Simulation summary

HfMoSb4 (No. 8), neutral interstitial Sb (Sb_i), supercell size: 48 atoms
functional: optB88-vdW
computed gap between filled and empty levels: 0.000 eV

zinc metasilicate (ZnSiO3) (No. 72), Si-site Be (BeSi), 1 out of 8
functional: DD-RSH-CAM
computed gap between filled and empty levels: 3.083 eV
net spin moment of the cell: 2 μB
largest spin moment on one atom: 0.695 μB

InGa3PSb3 (No. 1)
functional: r²SCANh
remark: doubtful
computed gap between filled and empty levels: 0.048 eV

scheelite-type BaWO4 (I41/a), Mg substituting for W, 12.5% Mg
functional: HSE06
computed gap between filled and empty levels: 3.014 eV
net spin moment of the cell: 4 μB
largest spin moment on one atom: 0.841 μB